{"compound": "NH2/NH-terminated amorphous Si3N4 (4.3 NH2/nm², 4.3 NH/nm²)", "system": "reaction WCl5 → WCl5* (in which the surface's Si-N bond parts), 1.16 nm² cell, gas at 10 Pa", "method": "transition-state theory on rev-vdW-DF2//r2SCAN+rVV10", "remark": "this method missed its lab check on sticking probabilities; includes a surface proton's move; its edge-sharing tetrahedra may be unusually reactive; one patch of a glass that a learned potential made; the product can fall back, so it assumes a further step that takes 1 s; the slab has a lower form; with estimated vibrations", "log10 of the net rate per site in s⁻¹, ignoring competing reactions (150 °C)": -6.3, "log10 of the net rate per site in s⁻¹, ignoring competing reactions (250 °C)": -5.2, "log10 of the net rate per site in s⁻¹, ignoring competing reactions (350 °C)": -4.4, "log10 of the net rate per site in s⁻¹, ignoring competing reactions (450 °C)": -4.8}
{"compound": "amorphous SiO2 film surface with an areal OH density of 4.1/nm²", "system": "reaction O-[C5H13O2Si]* + HfCl4 → O-HfCl3* + [C5H13O2Si]Cl at a full inhibitor layer of trimethoxy(propyl)silane (bound by Si(nPr)(OMe)3 + H* → SiC5H13O2* + CH4O; 2.8 per nm²), 1.45 nm² cell, gas at 10 Pa", "method": "transition-state theory on optB88-vdW//r2SCAN+rVV10", "remark": "not checked against measurements; one patch of a glass that a learned potential made; the slab has a lower form; with estimated vibrations", "log10 of the net rate per site in s⁻¹, ignoring competing reactions (150 °C)": -23.0, "log10 of the net rate per site in s⁻¹, ignoring competing reactions (250 °C)": -19.0, "log10 of the net rate per site in s⁻¹, ignoring competing reactions (350 °C)": -16.2}
{"compound": "bare Ru(0001)", "system": "reaction Ru(tmm)(CO)3 → C7H5O3Ru* + H* (by C-H scission; Ru(tmm)(CO)3 = tricarbonyl(trimethylenemethane)ruthenium) at a full inhibitor layer of trimethylamine (bound by NMe3 → C3H8N* + ½ H2; 3.2 per nm²), less one molecule per cell,, 1.57 nm² cell, gas at 10 Pa", "method": "transition-state theory on rev-vdW-DF2//r2SCAN+rVV10", "remark": "not checked against measurements; from a constrained structure, not a true saddle; other bonds change too; the rate leaves out the wait in a deeper state, so may be far too fast; the top may be a constrained point on the way into the layer; with estimated vibrations", "log10 of the net rate per site in s⁻¹, ignoring competing reactions (150 °C)": 1.9, "log10 of the net rate per site in s⁻¹, ignoring competing reactions (250 °C)": 1.3, "log10 of the net rate per site in s⁻¹, ignoring competing reactions (350 °C)": 1.0}
{"compound": "clean (110) surface of tungsten", "system": "reaction MoCl5 → MoCl4* + Cl* at a full inhibitor layer of 1,2,4-triazole (bound by triazole → C2H3N3*; 2.7 per nm²), less one molecule per cell,, 1.48 nm² cell, gas at 10 Pa", "method": "transition-state theory on rev-vdW-DF2//r2SCAN+rVV10", "remark": "not checked against measurements; the product can fall back, so it assumes a further step that takes 1 s; with estimated vibrations", "log10 of the net rate per site in s⁻¹, ignoring competing reactions (250 °C)": -0.9, "log10 of the net rate per site in s⁻¹, ignoring competing reactions (400 °C)": -0.5, "log10 of the net rate per site in s⁻¹, ignoring competing reactions (550 °C)": -0.2}
{"compound": "amorphous Al2O3 film surface with an areal OH density of 7.2/nm²", "system": "reaction Mo(CO)6 → Mo(CO)5* + CO at a full inhibitor layer of 1,2,4-triazole (bound by triazole + OH* → C2H2N3* + H2O; 2.7 per nm²), less one molecule per cell,, 1.11 nm² cell, gas at 10 Pa", "method": "transition-state theory on ωB97M-V//r2SCAN+rVV10", "remark": "not checked against measurements; one patch of a glass that a learned potential made; the slab has a lower form; with estimated vibrations", "log10 of the net rate per site in s⁻¹, ignoring competing reactions (150 °C)": -8.6, "log10 of the net rate per site in s⁻¹, ignoring competing reactions (250 °C)": -7.0, "log10 of the net rate per site in s⁻¹, ignoring competing reactions (350 °C)": -5.9}
{"compound": "amorphous HfO2 film surface with an areal OH density of 6.7/nm²", "system": "reaction BCl3 → BCl2* + Cl*, 1.19 nm² cell, gas at 10 Pa", "method": "transition-state theory on optB88-vdW//r2SCAN+rVV10", "remark": "r2SCAN+rVV10 missed its lab check on sticking probabilities; includes a surface proton's move; one patch of a glass that a learned potential made; other bonds change too; the product can fall back, so it assumes a further step that takes 1 s", "log10 of the net rate per site in s⁻¹, ignoring competing reactions (150 °C)": -0.3, "log10 of the net rate per site in s⁻¹, ignoring competing reactions (250 °C)": -0.1, "log10 of the net rate per site in s⁻¹, ignoring competing reactions (350 °C)": 0.0, "log10 of the net rate per site in s⁻¹, ignoring competing reactions (450 °C)": 0.1}